transition-state theory on rev-vdW-DF2//r2SCAN+rVV10 run on bare Cu(111), reaction Hf(OtBu)4 → C16H35HfO4* + H* (by C-H scission; Hf(OtBu)4 = tetrakis(tert-butoxo)hafnium) at a full inhibitor layer of butanethiol (bound by BuSH → C4H9S* + ½ H2; 6.1 per nm²), 1.48 nm² cell, gas at 10 Pa (remark: not checked against measurements; a surface atom is drawn up, over an unknown barrier; from a constrained structure, not a true saddle; the final products' energy is unknown; with estimated vibrations) finished: log10 of the net rate per site in s⁻¹, ignoring competing reactions (150 °C) = -48.6, log10 of the net rate per site in s⁻¹, ignoring competing reactions (250 °C) = -40.4, log10 of the net rate per site in s⁻¹, ignoring competing reactions (350 °C) = -34.7
LDA on r2SCAN+rVV10 geometries run on a free-standing (111) film of 5 cation layers cut from monoclinic (P21/c) ZrO2, at +1.5% biaxial strain, bare (remark: not checked against measurements) finished: surface energy (mean of both faces, relative to the equally strained crystal) = 1.56 J/m², energy relative to the bulk monoclinic (P21/c) phase without strain = 528.1 meV per cation, energy of the equally strained crystal that it was cut from relative to the bulk monoclinic (P21/c) phase without strain = 31.1 meV per cation, magnitude of the difference between its faces' vacuum levels = 0.00 eV
ωB97M-V/SMD//B3LYP-D4 run on aqueous cleavage of the B-O bond of [B(OH)F2-OSiH3]⁻ (a cluster model of borosilicate glass) by F⁻, 3 additional explicit water molecules, 1 M etchant, dissociative pathway (remark: this method missed its lab check; the change with temperature is unreliable; continuum solvation is poor at so high a charge) finished: Gibbs energy barrier at 80 °C (largest rise from the reactants or any minimum reached first) = 141.4 kJ/mol, log10 of the Eyring rate per bond in s⁻¹ (80 °C, 1 mol/L of etchant) = -8.0
PBE0-D3(BJ)//ωB97X-D3(BJ) run on gas-phase ion-pair formation e⁻ + AsHEt → AsEt⁺ + H⁻ + e⁻ (remark: not checked against measurements) finished: thermochemical threshold energy at 0 K = 10.70 eV
harmonic transition-state theory on optB88-vdW//rev-vdW-DF2 run on dissociation of adsorbed Ru(OH) into RuO* and H* on Al-terminated RuAl(100) (remark: the same calculation in rev-vdW-DF2 missed its lab check on barriers) finished: log10 of the forward rate constant in s⁻¹ (200 °C) = 1.3, log10 of the forward rate constant in s⁻¹ (300 °C) = 3.1, log10 of the forward rate constant in s⁻¹ (400 °C) = 4.3, log10 of the backward rate constant in s⁻¹ (300 °C, per site at unit coverages) = 3.1
transition-state theory on ωB97M-V//r2SCAN+rVV10 run on methyl-functionalized amorphous SiO2 (model of SiOCH) with 2.8 Si-CH3/nm² and 1.4 OH/nm², reaction Co(CO)3(NO) → Co(CO)2(NO)* + CO, 10 Pa gas pressure, 1.45 nm² cell (remark: r2SCAN+rVV10 missed its lab check on sticking probabilities; its electronic state is in doubt; one patch of a glass that a learned potential made; the slab may have a lower form) finished: Arrhenius activation energy of the reaction from the adsorbed state (250 °C) = 1.28 eV, log10 of the rate constant of the reaction from the adsorbed state in s⁻¹ (250 °C) = 1.1, log10 of the reverse rate constant in s⁻¹ (250 °C) = 7.7, log10 of the reaction probability per collision (250 °C) = -11.7
PBE0-D3(BJ)//ωB97X-D3(BJ) run on the gas-phase dissociative electron attachment e⁻ + SiFI → SiF⁻ + I (remark: not checked against measurements) finished: thermochemical threshold energy at 0 K = 2.17 eV
PBEsol run on zinc-blende InP (F-43m, no. 216), substitutional niobium impurity at the indium site (Nb_In), charge q = 0, 2S = 2 (remark: from a small supercell, whose images affect the defect strongly) finished: distance from Nb to P (the 4 nearest P) = 2.44 Å, stretching force constant between Nb and P (the 4 nearest P) = 7.9 eV/Å²
LAK ΔSCF on r2SCAN geometries run on amorphous indium gallium zinc oxide with an atomic ratio of In:Ga:Zn = 2:1:2, Ga atom (with a share of the trapped electrons; neighbours O at 1.85, 1.90 and 1.94 Å; nearest metal Ga at 2.54 Å; 1.61 Å from the defect) at an O vacancy (charge 0; the missing O was bonded to 1 In and 2 Ga; nearest metals Ga at 1.6 Å, Ga at 1.6 Å, In at 2.7 Å, Ga at 3.2 Å and Zn at 3.3 Å) (remark: not checked against measurements; a learned potential made the glass) finished: core-level Ga 2p binding-energy shift (relative to its element's mean in the defect-free film) = -0.28 eV
ωB97X-D3(BJ) run on gas-phase reaction Hf(CH3)2Cp2 + SiH(OSiH3)3 → HfH(CH3)Cp2 + Si(CH3)(OSiH3)3, second reactant: a molecular model of a hydride; surface modeled: silica finished: Hf-C distance (reacting bond in the first reactant) = 2.25 Å, Hf-C Mayer bond order (reacting bond in the first reactant) = 1.07, Hirshfeld charge on the Hf in the first reactant = 0.53 e, Si-H distance (reacting bond in the second reactant) = 1.47 Å, Si-H Mayer bond order (reacting bond in the second reactant) = 0.97, Hirshfeld charge on the Si at the reaction site in the second reactant = 0.56 e
PBEsol on r2SCAN+rVV10 geometries run on substrate-free Hf0.5Zr0.5O2 film 3 cation layers thick, cut parallel to the (100) plane of the monoclinic P21/c crystal, Hf planes alternating with Zr planes, no capping or adsorbates (remark: not checked against measurements; it may have no barrier to the lower form; only metastable) finished: surface energy (mean of both faces) = 2.08 J/m², energy relative to the bulk monoclinic (P21/c) phase = 1185.6 meV per cation, magnitude of the difference between its faces' vacuum levels = 1.06 eV
ωB97X-D3(BJ) run on gaseous GeMe3(NSi2H6)⁺, doublet, cation of: (disilylamino)trimethylgermane finished: largest C-Ge-N angle = 106 degrees
rev-vdW-DF2//r2SCAN+rVV10 run on adsorbate-free NiO(100), reaction Ni* + Hhfac(g) → Ni(hfac)* + H* (on O) at a top Ni atom (originally bonded to 5 O), 1.38 nm² surface cell (remark: not checked against measurements) finished: reaction energy of the ligand's uptake = -1.32 eV
r²SCAN run on amorphous InGaZnO4, Zn atom (bonded to 4 O; 3.41 Å from the defect) at interstitial H (charge -1; as H on metal; nearest metals In at 1.8 Å, Zn at 2.0 Å, Ga at 2.9 Å, Ga at 3.0 Å and Ga at 3.2 Å) (remark: such values missed their lab check; a learned potential made the glass; usually not the lowest form at this charge; includes a lasting rearrangement of the glass) finished: quadrupole coupling C_Q of ⁶⁷Zn = -18.1 MHz, field-gradient asymmetry η = 0.73
rev-vdW-DF2 run on the reaction CHCHCHCCHCH* → CHCHCHC* + C2H2* on Ru(10-11) (remark: this method missed its lab check) finished: activation barrier from the adsorbed reactant = 0.77 eV
r2SCAN+rVV10 run on polar orthorhombic (Pca21) Hf0.5Zr0.5O2 with Gd on 6.25% of the cation sites and compensating vacancies on 1.56% of the O sites, clamped to the polar phase's (001) plane at -2% biaxial strain, in its own lowest orientation, one quasi-random Hf15Zr15Gd2O63 cell finished: mean Bader charge of Gd = 2.19 e, mean Bader charge of Hf = 2.73 e, mean Bader charge of Zr = 2.68 e, mean Bader charge of O = -1.36 e